Computed values

| Compound | Case | Functional | Remark | Segregation energy from a substitutional site in bulk MoSi2 (negative if bound) [eV] |
|---|---|---|---|---|
| substitutional Ti on Mo sites at the (103)[010] symmetric tilt grain boundary of C11b-MoSi2 | segregation site: most compressed Mo, boundary area per solute atom = 0.99 nm² | r2SCAN meta-GGA | not checked against measurements | -0.11 |